| compound | symmetry | functional | remark | DOS within ~0.4 eV of EF [states/eV per atom] |
|---|---|---|---|---|
| Ga2 N1 Ta3 | P4_132 | AM05 | doubtful: the average over energy may be far from the value at the Fermi level itself, and can even change the other way | 0.413 |